Calculated properties

Within DFT-LDA, the antipolar Pbca phase of ZrO$_2$ with Nd substituted on 6.25% of the cation sites and 1.56% of the O sites vacant for charge compensation (clamped to the polar phase's (111) plane at +2% biaxial strain, in its own lowest orientation, one quasi-random Zr30Nd2O63 cell) (remark: not checked against measurements) is found to have a min(a$_{pc}$, b$_{pc}$, c$_{pc}$) of 5.060 Å, a second-longest pseudocubic lattice parameter of 5.101 Å and a longest edge of the pseudocubic cell of 5.264 Å. [Ce(CH$_3$O$_3$S)(H$_2$O)$_8$]²⁺ in aqueous solution (tricapped trigonal prismatic, doublet, ligand bound by 1 sulfuryl O; ligand, in any protonation state: methanesulfonate) was studied in B3LYP-D4/C-PCM with 12 explicit outer waters, where its mean Ce–O distance to the ligand's sulphuryl O equals 2.663 Å, its d$_{avg}$(Ce–OH₂) equals 2.603 Å, its count of donated hydrogen bonds to outer-sphere water equals 13 and its n$_{HB}$ accepted from outer-shell waters equals 6. 2H-MoTe$_2$ (P63/mmc) containing 1.6×10²¹ cm⁻³ substitutional Sb_Te defects (6.25% of Te sites) (bulk layered crystal, periodic array of neutral dopants, at the undoped r2SCAN+rVV10 lattice, no spin-orbit coupling) was studied in HSE06 on r2SCAN+rVV10 geometries (remark: not checked against measurements; its carriers are neither clearly free nor bound; the valence band edge is ill-defined), where its energy of the lowest VBM-derived level in the doped crystal relative to the undoped VBM equals -0.365 eV, its spectral weight in the lowest-energy level arising from valence band edge splitting equals 29 %, its energy of the second-lowest VBM-derived level in the doped crystal relative to the undoped VBM equals 0.406 eV and its share of the valence-band-edge spectral weight in the second-lowest split level equals 66 %. A Zn atom (neighbours O at 1.94, 1.98, 2.13 and 2.14 Å; nearest metal Zn at 2.65 Å; 5.09 Å from the defect) at an O vacancy holding one H (charge 0; as H on metal; the missing O was bonded to 2 Ga and 1 Zn; nearest metals Ga at 1.9 Å, Ga at 2.0 Å, Zn at 3.4 Å, Ga at 3.7 Å and Ga at 3.7 Å) in amorphous Ga-Zn-O with Ga:Zn = 1:1 was studied in LAK on r2SCAN geometries (remark: not checked against measurements; a learned potential made the glass; the isotropic part lacks core polarization; this form is never the stable one in HSE06), where its ⁶⁷Zn isotropic hf coupling equals 97.0 MHz, its smallest-magnitude principal value of the ⁶⁷Zn hyperfine tensor equals 89.0 MHz, its intermediate-magnitude ⁶⁷Zn A-tensor principal component equals 91.0 MHz and its principal ⁶⁷Zn hyperfine coupling constant of largest magnitude equals 111 MHz. aqueous Si-O scission with F⁻ as the etching species (Si(OH)$_2$F-OSi(OH)$_3$ cluster for SiO$_2$) (4 further explicit waters, etchant at 1 mol/L, associative path) was studied in LC-ωPBE-D3(BJ)/SMD//B3LYP-D4 (remark: this method missed its lab check; the change with temperature is unreliable), where its log10 of the per-bond transition state theory rate in s⁻¹ at 80 °C in 1 M etchant equals 2.6. Within r2SCAN+rVV10, rocksalt-structured ZnO with substitutional Ga (4.17% of cation sites) and charge-compensating cation vacancies (2.08% of cation sites) (stress-free, one quasi-random Zn45Ga2O48 cell) (remark: this method missed its lab check) is found to have an energy relative to the wurtzite phase of 125.1 meV per formula unit. An O atom (bonded to 3 Ga; 3.19 Å from the defect) at an O vacancy holding two H (charge +2; as one H on metal and a hydroxyl; the missing O was bonded to 3 Ga; nearest metals Ga at 1.8 Å, Ga at 2.1 Å, Ga at 2.1 Å, Ga at 3.1 Å and Ga at 3.6 Å) in amorphous In-Ga-O with In:Ga = 1:5 was studied in HSE06 on r2SCAN geometries (remark: such values missed their lab check; a learned potential made the glass), where its NQCC C_Q for ¹⁷O equals 5.97 MHz. Within r2SCAN+rVV10, a surface O atom (bonded to 3 Hf, and to Zr of the adsorbate; 1.2 Å below the adsorbate-free surface's top heavy atom) beside the adsorbed product of the step O-Zr(C5H5)(NMe2)2* + H2O → O-Zr(C5H5)(NMe2)(OH)* + HNMe2 (earlier: ZrCp(NMe2)3 binds at O-H and loses NMe2 as HNMe2) on monoclinic HfO$_2$(-111) hydroxylated to 2.3 bridged and 2.3 terminal OH groups/nm² (coverage 0.76 per nm²) (remark: the product may have lower forms) is found to have a minimum O–Hf bond length of 2.18 Å, a longest O–Hf bond of 2.28 Å and a bond length between surface O and adsorbate Zr of 2.20 Å. F interstitial defect in amorphous In$_2$O$_3$ (at a site where it rests at charge -1 as a fluoride ion, with F bonded to In at 2.17 Å, In at 2.19 Å, In at 2.59 Å, Fermi level at the conduction band minimum, against ½F2) was studied in HSE06 (relaxed in HSE06) (remark: a learned potential made the glass; not checked against measurements; one site in one model), where its ΔE$_f$ (charge -1) equals -2.53 eV. Within PBEsol at r2SCAN's lattice, the complex formed by substitutional Hf on the Y site and a H interstitial in cubic O$_3$Y$_2$ (charge 0, C1 symmetry, local vibrational mode: the highest of 3) is found to have a harmonic vibrational frequency of 1112 cm-1. a single Ag adatom on bare RuO2(110) was studied in rev-vdW-DF2, where its distance to the closest O atom at the transition state for the easiest surface hop equals 2.23 Å, its transition-state height above the clean surface's topmost atom, for the lowest-barrier hop equals 1.38 Å, its q$_{Bader}$ at the saddle point of the easiest hop equals 0.54 e and its absolute value of the Hirshfeld-projected spin moment on the adatom, easiest-hop TS equals 0.01 Bohr magnetons. a free-standing (011) film of 6 cation layers cut from polar orthorhombic (Pca21) ZrO2 (polar axis c, with 3 H2O taken up on each face and 1 × (H⁺ taken off on the positive face and H⁺ added on the negative face) per 38 Å² cell) was studied in r2SCAN+rVV10 (remark: not checked against measurements; some molecules are loosely bound and turn easily; sensitive to the arrangement of H; the k-mesh can miss a band edge), where its IP (P⁻ surface) equals 6.84 eV, its electron affinity E$_{vac}$ − E$_C$ on the side with positive bound polarization charge equals 1.55 eV and its EA (negative polar face) equals 2.33 eV. The reaction Si-C + CH3OH → Si-OCH3 + H-C of one molecule with one Si-C bond in SiOCN glass (H atomic fraction 11%, model stoichiometry Si$_{40}$O$_{40}$N$_{18}$C$_{10}$H$_{14}$) (at one 1.91 Å bond picked for a low transition state, with the attacked Si bonded to 1 O and 3 C, and the leaving C to 4 Si at angles of 106°, 107° and 122° to the bond) was studied in r2SCAN+rVV10 (remark: barely checked against measurements; the glass is a bond-switching model; probably about 0.2 eV too low, to judge by coupled cluster on molecules), where its barrier height ΔE‡ relative to the infinitely separated molecule and glass equals 1.09 eV and its ΔE‡ relative to the molecule's lowest minimum beside the bond equals 1.72 eV. Cleavage through a sheet of Be on Cu sites in the (100) plane of Cu (Fm-3m) (3.92 Be per nm² or 1 per 4 primitive cells of the plane, neutral cell, cut between atomic planes 1.79 Å apart) was studied in r²SCAN, where its rigid decohesion energy at an opening of 2.2 Å equals 3.254 J/m² and its unrelaxed W$_{sep}$ at large separation equals 3.619 J/m². a free-standing (101) slab of tetragonal (P42/nmc) HfO$_2$ with 6 cation layers (indexed on a 3.6 × 3.6 × 5.2 Å cell, with 2 H2O taken up on each face, doped with 2 Gd for Hf and 1 O vacancy per 45 Å² cell, dopants in the outermost cation layer at the face with the lower vacuum level before doping) was studied in one-shot HSE06 on r2SCAN+rVV10 orbitals and geometries (remark: not checked against measurements; includes the doped film's leaving its phase; sensitive to the arrangement of H; the k-mesh can miss a band edge; 4f levels left out), where its ionization energy of the face with the higher pre-doping vacuum level equals 7.72 eV, its ionisation energy at the face with the lower vacuum level before doping equals 4.45 eV, its electron affinity on the side that had the higher vacuum level in the undoped film equals 4.17 eV, its electron affinity at the face with the lower pre-doping vacuum level equals 0.90 eV and its calculated energy gap (counting any surface states) equals 3.56 eV. an O vacancy with added N near the interface of orthorhombic HfO2(100) on amorphous SiO2 (0.7 Å into the orthorhombic HfO2 from interface 1) was studied in HSE (remark: one site in one model; the defect moves or rebonds away from this site; this method missed its lab check), where its 14N isotropic hyperfine interaction at the main spin-bearing atom, charge state +4 equals 36.6 MHz. Within r²SCAN, an O atom (bonded to 1 In and 2 Ga; to 2 Ga without the defect; 2.55 Å from the defect) at interstitial H (charge -1; as H on metal; nearest metals Ga at 1.7 Å, Zn at 1.7 Å, Ga at 2.5 Å, In at 3.5 Å and In at 3.6 Å) in a-InGaZnO (In:Ga:Zn = 2:3:1) (remark: not checked against measurements; a learned potential made the glass; usually not the lowest form at this charge; includes a lasting rearrangement of the glass; without the cell's charged background, about 0.2 eV higher per unit of positive charge; with the core hole its sign may differ) is found to have an initial-state chemical shift of the O 1s binding energy from its mean in the defect-free film of -0.22 eV and an initial-state O 1s core-level binding energy shift relative to the same atom in the defect-free structure of -0.27 eV. Within HSE06 on r2SCAN geometries, an O atom (bonded to 2 Ga and 1 Zn; 2.61 Å from the defect) at interstitial H (charge -1; as H on metal; nearest metals Zn at 1.7 Å, Ga at 1.8 Å, Ga at 2.7 Å, Zn at 2.8 Å and Zn at 3.0 Å) in amorphous Ga-Zn oxide (Ga:Zn = 1:2) (remark: such values missed their lab check; a learned potential made the glass; usually not the lowest form at this charge; includes a lasting rearrangement of the glass) is found to have a NQCC C_Q for ¹⁷O of 5.96 MHz. Within r2SCAN with HSE06 band edges, substitutional Ba on the Al site in cubic gallium aluminum phosphide Ga$_3$AlP$_4$ (No. 215) (an ordered alloy) (remark: this method missed its lab check) is found to have a trap level E$_t$ − E$_v$ (1+/0) of 0.37 eV, a donor ionization energy (1+/0) of 1.92 eV, an acceptor ionization energy (0/1-) of 1.01 eV and a trap depth E$_c$ − E$_t$ (0/1-) of 1.27 eV. Within r²SCAN, a Ga atom (with a share of the trapped electrons; neighbours O at 1.84, 1.91 and 1.94 Å; nearest metal Ga at 2.40 Å; 3.2 Å from the defect) at interstitial H (charge -1; as a hydroxyl; nearest metals Ga at 2.5 Å, Ga at 2.8 Å, Ga at 2.8 Å, Ga at 2.8 Å and Zn at 3.2 Å) in amorphous Ga-Zn oxide (Ga:Zn = 5:1) (remark: such values missed their lab check; a learned potential made the glass; metals trap two of the electrons) is found to have a ⁷¹Ga C_Q of -23.2 MHz and a quadrupolar asymmetry parameter η$_Q$ of 0.25. interstitial iron within the layer of free-standing single-layer 1T-PtSe$_2$ was studied in dielectric-dependent range-separated hybrid r2SCAN (remark: such values missed their lab check), where its trap level E$_t$ − E$_v$ (1+/0) equals 0.74 eV, its donor ionization energy (1+/0) equals 1.74 eV, its (+1/0) transition level referenced to vacuum equals -5.70 eV, its acceptor ionization energy (0/1-) equals 1.91 eV, its trap depth E$_c$ − E$_t$ (0/1-) equals 0.56 eV and its (0/-1) transition level referenced to vacuum equals -4.53 eV. Within r²SCAN, substitutional As on the Al site in wurtzite AlN (No. 186) (net spin 0 μB at charge 0 and 1 μB at charge -1) (remark: one charge is never the lowest (negative U); this method missed its lab check) is found to have an acceptor ionization energy (0/1-) of 3.99 eV and a trap depth E$_c$ − E$_t$ (0/1-) of 0.92 eV. Within PBEsol on rescaled r2SCAN geometries, interstitial F in ZrSi2 (Cmcm) (under 1 bar each of HF and H2, if no compound forms) (remark: not checked against measurements) is found to have a base-10 logarithm of the solid solubility of fluorine at 100 °C in atoms per matrix atom of -35.9, a base-10 logarithm of the solid solubility of fluorine at 400 °C in atoms per matrix atom of -22.0 and a base-10 logarithm of the solid solubility of fluorine at 800 °C in atoms per matrix atom of -15.5. the •Si≡O3 defect near the interface of SiO$_2$ on Si-strained Si$_{0.75}$Ge$_{0.25}$(001) (3.6 Å into the amorphous SiO2 from interface 2, total charge +1, reaction: Si-H → bare Si + H on a nearby anion) was studied in HSE (remark: one path at one site in one model; a carrier stays in the bands, so the reacting atoms have another charge; this method missed its lab check), where its energy barrier from the initial state to the transition state equals 3.75 eV, its reverse reaction barrier equals 1.23 eV and its reaction energy (negative = exothermic) equals 2.52 eV.